Mg1 Si1 V1 (P4/nmm), pressurized to 4 GPa by LDA → calculated Eg 0.00 eV
Li3 N1 (Pm-3m), +2% uniaxial strain parallel to [001] by vdW-DF-cx → strain energy per atom 1.817 meV per atom, applied uniaxial stress (σ > 0 for tension) 1.937 GPa
La2PdCuGe2 (P-6m2), at 3 GPa by r²SCAN → a-axis lattice constant 4.277 Å, cell length c 8.310 Å, theoretical density 7.479 g cm⁻³, ⟨dNN⟩ 2.722 Å, minimum distance from Pd to its nearest neighbors 2.470 Å, longest Pd bond length in the first coordination shell 2.470 Å
Nb3VS10 (Pm) by rVV10 → maximum zone-centre phonon frequency ω_max of the modelled cell 510.0 cm-1
L11 PdAg (R-3m) by r²SCAN → resistivity ρ at 300 K 2.9 uOhm cm
Ta2NbAsB2 (Amm2), on the lattice of Ta2NbAsP2 by LDA → D(E) averaged from about 0.2 eV below to about 0.2 eV above EF 0.802 states/eV per atom
BaZnGe3 (I4mm) by MACE-MPA-0 (machine-learned potential) → lowest optical-branch frequency at the BZ center (negative for an imaginary mode) 76.10 cm-1
Al2 Mg3 O6 (R3m) by AK13 → directionally averaged hole effective mass (harmonic mean) 3.660 m₀